| crystal | system | theory | remark | result |
|---|---|---|---|---|
| the reaction Rh(hfac)(CO)2* → Rh(CF3C(O)CC(CF3)O)(CO)2* + H* on Rh(111) precovered with 10.2 Si per nm² | 1.57 nm² cell, hfac: hexafluoroacetylacetonate | optB88-vdW//rev-vdW-DF2 | the same calculation in rev-vdW-DF2 missed its lab check on clean surfaces' barriers; the surface itself rearranges; the barrier may be too high, as the path starts above the reactants' lowest state | Ea from the adsorbed reactant 0.85 eV |
| second intermediate in the aqueous cleavage of the Si-N bond of Si(NH2)(OH)2-N(SiH3)2 (a cluster model of silicon nitride) by HO2⁻ (keeping its O-O bond) | 3 further explicit waters, etchant at 1 mol/L, associative path; at this point: adduct | ωB97M-V/SMD//B3LYP-D4 | - | Wiberg bond index (WBI) for the Si-N bond to the departing group 0.59; intrinsic atomic orbital (IAO) charge on the Si center 1.81 e; IAO charge on the leaving N -1.33 e |